rev-vdW-DF2 gives the surface reaction WOCl4* → WCl4* + O* on silicon-terminated tetragonal WSi2(112) precovered with 4.8 CH3/nm² (simulation cell of 1.24 nm² in the surface plane) (remark: this method missed its lab check on clean surfaces' barriers) an apparent activation energy relative to the gas-phase reactant of 0.65 eV. DFT-PBEsol predicts that the band of the antisymmetric deformation of CH3 bonded to N (mixed with the antisymmetric deformation of CH3 bonded to C; 2 modes per cell) at the reacting site after the step N-Hf(NH2)(NEtMe)2* + NH3 → N-Hf(NH2)2(NEtMe)* + HNEtMe (earlier: Hf(NEtMe)4 binds at N-H and loses NEtMe as HNEtMe, then NH3 replaces the grafted group's NEtMe with NH2, releasing HNEtMe) on β-Si3N4(0001) with 6.0 NH2/nm² and 6.0 NH/nm² (lateral cell size 1.5 nm²) (remark: not checked against measurements; the product may have lower forms) has an infrared intensity per cell for polarization perpendicular to the surface of 2.6 km/mol. BEEF-vdW on rev-vdW-DF2 geometries predicts that an ordered monolayer of the thiol C6H5F9S (R-SH → RS* + ½ H2, R = 1H,1H,2H,2H-perfluorohexyl) on Al(111) (clean surface) (Γ = 2.9 molecules nm⁻², 1/cell) (remark: not checked against measurements; a thicker slab binds a little more weakly) has a reaction energy per molecule relative to the uncoated surface and gas-phase molecules (negative = favorable) of -1.45 eV. r²SCAN ΔSCF on r²SCAN+rVV10 geometries gives a surface Mo atom (bonded to 10 Mo, and to Mg of the adsorbate; 0.1 Å below the adsorbate-free surface's top heavy atom) beside intact adsorbed MgCp2 on adsorbate-free Mo (110) facet (θ = 0.89 nm⁻²) (remark: its lab check passed, but had no case like this; partly dissociated, with a bond stretched by over 18%) a Mo 3d5/2 binding energy (referenced to the Fermi level, calibrated to one measured line) of 227.44 eV, a binding energy offset of the molybdenum 3d5/2 photoemission peak from the substrate's own peak of -0.46 eV, an initial-state Mo 3d5/2 chemical shift referenced to the substrate signal of -0.39 eV and a Mo 3d5/2 final-state shift vs. the substrate line of -0.07 eV.